DFT results

Within harmonic transition-state theory on r2SCAN+rVV10//rev-vdW-DF2, the dissociation of surface-bound SiHN(C(CH3)(NCH3))(CH3) into surface-bound SiN(C(CH3)(NCH3))(CH3) and H on Ni/Si-terminated NiSi(010) (axes b < a < c) (remark: the same calculation in rev-vdW-DF2 missed its lab check on barriers) is found to have a log10(k1/s⁻¹), forward step, T = 200 °C of 7.4, a log10(k1/s⁻¹), forward step, T = 300 °C of 8.5, a log10(k1/s⁻¹), forward step, T = 400 °C of 9.3 and a base-10 logarithm of the per-site reverse rate constant in s⁻¹ at 300 °C and unit coverages of 5.3.
Within harmonic transition-state theory on optB88-vdW//rev-vdW-DF2, bond cleavage in Ti(CH3)Cl3* giving Ti(CH2)Cl3* + H* on Si-terminated C54-TiSi2(111) after preadsorption of 10.3 Cl atoms nm⁻² (in-plane cell area 1.36 nm²) (remark: the same calculation in rev-vdW-DF2 missed its lab check on clean surfaces' barriers; the surface itself rearranges; the layer rearranges into a lower form than its reference; it may split as it lands; the layer has a lower arrangement that the search missed; counts from the reactant's rearranged layer; the top may be too high, as its layer is in a higher form than the reactant's; may include a further rebuilding of the surface; may be too fast, as any rise to the separated fragments isn't counted) is found to have a log10(k1/s⁻¹), forward step, T = 200 °C of -6.8, a log10(k1/s⁻¹), forward step, T = 300 °C of -3.6 and a log10(k1/s⁻¹), forward step, T = 400 °C of -1.4.
Within harmonic transition-state theory on rev-vdW-DF2, the reaction MoO2F2* → MoO2F* + F* on Mo(110) precovered with 10.7 NH per nm² (1.12 nm² cell) (remark: this method missed its lab check on clean surfaces' barriers; the layer rearranges into a higher form than its reference, and a lower one may exist; the barrier may be too high, as the path starts above the reactants' lowest state; may be too fast, as any rise to the separated fragments isn't counted) is found to have a log10(k1/s⁻¹), forward step, T = 200 °C of 2.6, a log10(k1/s⁻¹), forward step, T = 300 °C of 4.4 and a log10(k1/s⁻¹), forward step, T = 400 °C of 5.7.
Within harmonic transition-state theory on r2SCAN+rVV10//rev-vdW-DF2, the surface reaction CH3OH* → CH3O* + H* over Rh(111) in the presence of 1.9 adsorbed acac groups per nm² (1.57 nm² cell, acac: acetylacetonate) (remark: the same calculation in rev-vdW-DF2 missed its lab check on clean surfaces' barriers; the barrier may be too high, as the path starts above the reactants' lowest state; the slab's lower magnetic state isn't used) is found to have a log10(k1/s⁻¹), forward step, T = 200 °C of 3.5, a log10(k1/s⁻¹), forward step, T = 300 °C of 5.3, a log10(k1/s⁻¹), forward step, T = 400 °C of 6.5 and a base-10 logarithm of the per-site reverse rate constant in s⁻¹ at 300 °C and unit coverages of 5.0.
Within harmonic transition-state theory on optB88-vdW//rev-vdW-DF2, Al(C2H5)Cl2(ads) → Al(C2H5)Cl(ads) + Cl(ads) on Al-terminated NiAl(100) (remark: the same calculation in rev-vdW-DF2 missed its lab check on barriers) is found to have a log10(k1/s⁻¹), forward step, T = 200 °C of 10.7, a log10(k1/s⁻¹), forward step, T = 300 °C of 11.1, a log10(k1/s⁻¹), forward step, T = 400 °C of 11.4, a base-10 logarithm of the per-site reverse rate constant in s⁻¹ at 300 °C and unit coverages of 11.1 and a log10 of the fraction of gas-phase collisions with the surface that lead to reaction at 300 °C of 0.0.
Within harmonic transition-state theory on optB88-vdW//rev-vdW-DF2, the reaction SiHCl3* → SiHCl2* + Cl* on Si-terminated tetragonal MoSi2(112) precovered with 3.6 (Cp) per nm² (in-plane cell area 1.65 nm²) (remark: the same calculation in rev-vdW-DF2 missed its lab check on clean surfaces' barriers; the barrier may be too high, as the path starts above the reactants' lowest state; the layer rearranges into a higher form than its reference, and a lower one may exist; the search may have missed a lower arrangement of the layer; DFT didn't follow the whole path) is found to have a log10(k1/s⁻¹), forward step, T = 200 °C of -7.1, a log10(k1/s⁻¹), forward step, T = 300 °C of -3.8, a log10(k1/s⁻¹), forward step, T = 400 °C of -1.5 and a log10 of the reactive sticking probability at 300 °C, assuming no blocking by the layer of -15.9.
Within harmonic transition-state theory on RPBE//rev-vdW-DF2, the reaction H2* → 2 H* on Si-terminated PtSi(011) (axes b < a < c) precovered with 12.7 Pt per nm² (in-plane cell area 1.58 nm²) (remark: the surface itself rearranges; the layer rearranges into a lower form than its reference; it may split as it lands; the layer has a lower arrangement that the search missed; counts from the reactant's rearranged layer; the layer is metastable) is found to have a log10(k1/s⁻¹), forward step, T = 200 °C of 13.0, a log10(k1/s⁻¹), forward step, T = 300 °C of 13.1 and a log10(k1/s⁻¹), forward step, T = 400 °C of 13.1.
Within harmonic transition-state theory on r2SCAN+rVV10//rev-vdW-DF2, the dissociation of adsorbed cyclo[C(CH2CH3)(SiI2)CHCHCHCH] into adsorbed EtCp and SiI2 on the Co/Si-terminated (110) surface of CoSi2 (remark: the same calculation in rev-vdW-DF2 missed its lab check on barriers) is found to have a log10(k1/s⁻¹), forward step, T = 200 °C of 3.3, a log10(k1/s⁻¹), forward step, T = 300 °C of 5.3 and a log10(k1/s⁻¹), forward step, T = 400 °C of 6.8.
the reaction SiF2I2* → SiF2I* + I* on Si/Ti-terminated Ti5Si3(0001) was studied in harmonic transition-state theory on RPBE//rev-vdW-DF2 (remark: the program warned about an electronic state; an adsorbate has partly split; it probably has a faster way to split), where its log10(k1/s⁻¹), forward step, T = 200 °C equals 11.4, its log10(k1/s⁻¹), forward step, T = 300 °C equals 11.6 and its log10(k1/s⁻¹), forward step, T = 400 °C equals 11.8.
amidinate ligand loss (Al(Me-amd)Cl* → AlCl* + Me-amd*) on the Al/Ru termination of RuAl(110) (Me-amd: N,N'-dimethylacetamidinate) was studied in harmonic transition-state theory on r2SCAN+rVV10//rev-vdW-DF2 (remark: the same calculation in rev-vdW-DF2 missed its lab check on barriers; the slab's lower magnetic state isn't used), where its log10(k1/s⁻¹), forward step, T = 200 °C equals 10.7, its log10(k1/s⁻¹), forward step, T = 300 °C equals 10.8, its log10(k1/s⁻¹), forward step, T = 400 °C equals 10.8 and its base-10 logarithm of the per-site reverse rate constant in s⁻¹ at 300 °C and unit coverages equals 12.0.
Within harmonic transition-state theory on rev-vdW-DF2, the dissociation of adsorbed HCOOH into adsorbed HCOO and H on CO-precovered Ir(211) (9.1 CO per nm²) (in-plane cell area 1.09 nm²) (remark: this method missed its lab check on clean surfaces' barriers) is found to have a log10(k1/s⁻¹), forward step, T = 200 °C of 10.1, a log10(k1/s⁻¹), forward step, T = 300 °C of 10.6, a log10(k1/s⁻¹), forward step, T = 400 °C of 11.0 and a base-10 logarithm of the per-site reverse rate constant in s⁻¹ at 300 °C and unit coverages of 5.2.
Within harmonic transition-state theory on rev-vdW-DF2, the reaction Ru(acac)2(CO)2* → Ru(acac)(CO)2* + acac* on Ru(0001) precovered with 23.9 B per nm² (1.59 nm² cell, acac: acetylacetonate) (remark: this method missed its lab check on clean surfaces' barriers; the surface itself rearranges; the search may have missed a lower arrangement of the layer; only an estimate, as no saddle converged; may be too fast, as any rise to the separated fragments isn't counted) is found to have a log10(k1/s⁻¹), forward step, T = 200 °C of -6.7, a log10(k1/s⁻¹), forward step, T = 300 °C of -3.4, a log10(k1/s⁻¹), forward step, T = 400 °C of -1.0 and a log10 of the fraction of gas-phase collisions with the surface that lead to reaction at 300 °C of -7.9.